First-principles data

compound	system	theory	remark	result
amorphous SiO₂ with 4.1 OH/nm²	reaction [C8H17O3P]H* + HfCl4 → [C8H17O3P]HfCl3* + HCl at a full inhibitor layer of octylphosphonic acid (bound by OctPO3H2 + OH* → PC8H18O3* + H2O; 4.1 per nm²), 1.45 nm² cell, gas at 10 Pa	transition-state theory on rev-vdW-DF2//r2SCAN+rVV10	not checked against measurements; a higher saddle may lie on the way; from a constrained structure, not a true saddle; one patch of a glass that a learned potential made; the slab has a lower form; the top may be a constrained point on the way into the layer; with estimated vibrations	Arrhenius activation energy of the reaction from the adsorbed state (250 °C) 0.69 eV; log10 of the rate constant of the reaction from the adsorbed state in s⁻¹ (250 °C) 5.4; log10 of the reaction probability per collision (250 °C) -8.0
bare TiN(100)	reaction [C3H7O]* + MoO2Cl2 → Cl* + [C3H7O]MoO2Cl at a full inhibitor layer of isopropanol (bound by iPrOH → C3H7O* + ½ H2; 5.0 per nm²), less one molecule per cell,, 1.78 nm² cell, gas at 10 Pa	transition-state theory on r2SCAN+rVV10	not checked against measurements; with estimated vibrations	Arrhenius activation energy of the reaction from the adsorbed state (400 °C) 0.70 eV; log10 of the prefactor of the reaction from the adsorbed state in s⁻¹ (400 °C) 13.2; log10 of the rate constant of the reaction from the adsorbed state in s⁻¹ (400 °C) 8.0; log10 of the reaction probability per collision (400 °C) 0.0
amorphous HfO2 with 6.7 OH per nm²	reaction [C4H9S]* + Y(MeCp)3 → MeCp* + [C4H9S]Y(MeCp)2 (Y(MeCp)3 = tris(methylcyclopentadienyl)yttrium) at a full inhibitor layer of butanethiol (bound by BuSH + OH* → C4H9S* + H2O; 3.3 per nm²), 1.19 nm² cell, gas at 10 Pa	transition-state theory on ωB97M-V//r2SCAN+rVV10	not checked against measurements; crowded by its periodic images; from a constrained structure, not a true saddle; one patch of a glass that a learned potential made; with estimated vibrations	Arrhenius activation energy of the reaction from the adsorbed state (250 °C) 1.12 eV; log10 of the rate constant of the reaction from the adsorbed state in s⁻¹ (250 °C) 0.4
bare Cu(100)	reaction MoCl5 → MoCl5* (between the inhibitors) at a full inhibitor layer of butanethiol (bound by BuSH → C4H9S* + ½ H2; 5.9 per nm²), less one molecule per cell,, 1.01 nm² cell, gas at 10 Pa	transition-state theory on rev-vdW-DF2//r2SCAN+rVV10	not checked against measurements; from a constrained structure, not a true saddle; the adsorbed precursor is ionized, so this holds only at about one per cell; the inhibitors move aside, over an unknown barrier; the reference layer relaxed to a lower form; the top may be a constrained point on the way into the layer; with estimated vibrations	Arrhenius activation energy of the reaction from the adsorbed state (400 °C) 0.61 eV; log10 of the rate constant of the reaction from the adsorbed state in s⁻¹ (400 °C) 7.6; log10 of the forward rate per site in s⁻¹, ignoring the reverse reaction (400 °C) 4.1
bare cubic TaN(100), distorted	reaction HfCl4 → HfCl3* + Cl* at a full inhibitor layer of 3-hexyne (bound by hexyne → C6H9* + ½ H2; 3.2 per nm²), 1.54 nm² cell, gas at 10 Pa	transition-state theory on optB88-vdW//r2SCAN+rVV10	not checked against measurements; from a constrained structure, not a true saddle; its electronic state is in doubt; the ideal slab's distortion is peculiar to this cell; the inhibitors move aside, over an unknown barrier; with estimated vibrations	Arrhenius activation energy of the reaction from the adsorbed state (250 °C) 1.69 eV; log10 of the rate constant of the reaction from the adsorbed state in s⁻¹ (250 °C) -4.6; log10 of the reverse rate constant in s⁻¹ (250 °C) 7.2; log10 of the forward rate per site in s⁻¹, ignoring the reverse reaction (250 °C) -12.3
tungsten (110) surface with an ordered (2×1) oxygen adlayer in three-fold hollows at half-monolayer coverage	reaction Mo(CO)6 → Mo(CO)5* + CO*, 1.13 nm² cell, gas at 10 Pa	transition-state theory on r2SCAN+rVV10	this method missed its lab check on sticking probabilities; a bond of the adsorbed molecule is much longer than in the gas	Arrhenius activation energy of the reaction from the adsorbed state (250 °C) 0.24 eV; log10 of the prefactor of the reaction from the adsorbed state in s⁻¹ (250 °C) 12.3; log10 of the rate constant of the reaction from the adsorbed state in s⁻¹ (250 °C) 9.9; log10 of the forward rate per site in s⁻¹, ignoring the reverse reaction (250 °C) 4.1
β-Si3N4(0001) with 6.0 Cl and 6.0 NH per nm²	reaction Cl* + Hf(NMe2)4 → NMe2* + HfCl(NMe2)3 (Hf(NMe2)4 = tetrakis(dimethylamido)hafnium), 1.50 nm² cell, gas at 10 Pa	transition-state theory on r2SCAN+rVV10	this method missed its lab check on sticking probabilities	Arrhenius activation energy of the reaction from the adsorbed state (250 °C) 2.04 eV; log10 of the prefactor of the reaction from the adsorbed state in s⁻¹ (250 °C) 8.6; log10 of the rate constant of the reaction from the adsorbed state in s⁻¹ (250 °C) -11.0; log10 of the reverse rate constant in s⁻¹ (250 °C) -17.9; log10 of the reaction probability per collision (250 °C) -25.3
Si(100)-(2×1), with one NH2 and one H on each dimer, and every NH2 on the same side of the row	reaction [C4H9S]* + HfCl4 → Cl* + [C4H9S]HfCl3 at a full inhibitor layer of butanethiol (bound by BuSH + NH2* → C4H9S* + NH3; 3.4 per nm²), 1.18 nm² cell, gas at 10 Pa	transition-state theory on HSE06-D3(BJ)//r2SCAN+rVV10	not checked against measurements; an unconfirmed saddle; with estimated vibrations	Arrhenius activation energy of the reaction from the adsorbed state (250 °C) 1.44 eV; log10 of the rate constant of the reaction from the adsorbed state in s⁻¹ (250 °C) -0.8; log10 of the reverse rate constant in s⁻¹ (250 °C) 6.9; log10 of the reaction probability per collision (250 °C) -7.8
pristine Ru(0001)	reaction CoCp2 → C10H9Co* + H* (by C-H scission; CoCp2 = bis(cyclopentadienyl)cobalt) at a full inhibitor layer of aniline (bound by aniline → C6H6N* + ½ H2; 1.9 per nm²), less one molecule per cell,, 1.57 nm² cell, gas at 10 Pa	transition-state theory on r2SCAN+rVV10	not checked against measurements; with estimated vibrations	Arrhenius activation energy of the reaction from the adsorbed state (250 °C) 0.33 eV; log10 of the prefactor of the reaction from the adsorbed state in s⁻¹ (250 °C) 13.1; log10 of the rate constant of the reaction from the adsorbed state in s⁻¹ (250 °C) 9.9; log10 of the reverse rate constant in s⁻¹ (250 °C) 5.3; log10 of the reaction probability per collision (250 °C) 0.0
bare amorphous Al2O3	reaction RuCp2 → Ru(C5H5)* + C5H5* (RuCp2 = bis(cyclopentadienyl)ruthenium), 1.11 nm² cell, gas at 10 Pa	transition-state theory on ωB97M-V//r2SCAN+rVV10	r2SCAN+rVV10 missed its lab check on sticking probabilities; a lower path may exist; includes a rearrangement of the surface; one patch of a glass that a learned potential made	Arrhenius activation energy of the reaction from the adsorbed state (250 °C) 2.82 eV; log10 of the rate constant of the reaction from the adsorbed state in s⁻¹ (250 °C) -13.2; log10 of the forward rate per site in s⁻¹, ignoring the reverse reaction (250 °C) -15.0
hexagonal-phase La₂O₃(0001) hydroxylated to 10.0 OH groups/nm²	reaction Ru(tmm)(CO)3 → RuC7H6O3* (in which the surface's O-H bond parts; Ru(tmm)(CO)3 = tricarbonyl(trimethylenemethane)ruthenium) at a full inhibitor layer of aniline (bound by aniline + OH* → C6H6N* + H2O; 3.3 per nm²), 1.20 nm² cell, gas at 10 Pa	transition-state theory on ωB97M-V//r2SCAN+rVV10	not checked against measurements; the inhibitors move aside, over an unknown barrier; the slab has a lower form; the surface has many forms, and lower ones may exist; with estimated vibrations	Arrhenius activation energy of the reaction from the adsorbed state (250 °C) 1.94 eV; log10 of the rate constant of the reaction from the adsorbed state in s⁻¹ (250 °C) -6.4; log10 of the reaction probability per collision (250 °C) -17.6
OH-terminated a-WO₃ (4.1 OH/nm²) as a model for tungsten native oxide	reaction C2H5O* + H2O → EtOH + OH* at a full inhibitor layer of ethanol (bound by EtOH + OH* → C2H5O* + H2O; 3.4 per nm²), 1.46 nm² cell, gas at 10 Pa	transition-state theory on HSE06-D3(BJ)//r2SCAN+rVV10	r2SCAN+rVV10 missed its lab check on layers' densities and losses; a lower path may exist; one patch of a glass that a learned potential made	Arrhenius activation energy of the reaction from the adsorbed state (250 °C) 1.66 eV; log10 of the rate constant of the reaction from the adsorbed state in s⁻¹ (250 °C) -0.8; log10 of the reverse rate constant in s⁻¹ (250 °C) 10.1; log10 of the reaction probability per collision (250 °C) -13.7
amorphous InGaZnO4 with 6.9 OH per nm²	reaction O-H* + Ru(tmm)(CO)3 → O-Ru(CO)3(tmm·H)* (Ru(tmm)(CO)3 = tricarbonyl(trimethylenemethane)ruthenium) at a full inhibitor layer of aniline (bound by aniline + OH* → C6H6N* + H2O; 4.3 per nm²), less one molecule per cell,, 1.16 nm² cell, gas at 10 Pa	transition-state theory on HSE06-D3(BJ)//r2SCAN+rVV10	not checked against measurements; one patch of a glass that a learned potential made; the slab has a lower form; with estimated vibrations	Arrhenius activation energy of the reaction from the adsorbed state (250 °C) 2.28 eV; log10 of the rate constant of the reaction from the adsorbed state in s⁻¹ (250 °C) -9.1; log10 of the forward rate per site in s⁻¹, ignoring the reverse reaction (250 °C) -16.7
disordered RuO₂ on Ru(0001) with an OH density of 3.8 nm⁻² (ruthenium native-oxide model)	reaction Ru(EtCp)2 → C14H17Ru* + H* (by C-H scission; Ru(EtCp)2 = bis(ethylcyclopentadienyl)ruthenium) at a full inhibitor layer of acetic acid (bound by AcOH + OH* → C2H3O2* + H2O; 3.8 per nm²), 1.57 nm² cell, gas at 10 Pa	transition-state theory on optB88-vdW//r2SCAN+rVV10	not checked against measurements; an unconfirmed saddle; its electronic state is in doubt; one patch of a glass that a learned potential made; with estimated vibrations	Arrhenius activation energy of the reaction from the adsorbed state (250 °C) 1.83 eV; log10 of the rate constant of the reaction from the adsorbed state in s⁻¹ (250 °C) -4.0; log10 of the reverse rate constant in s⁻¹ (250 °C) 6.5; log10 of the forward rate per site in s⁻¹, ignoring the reverse reaction (250 °C) -6.1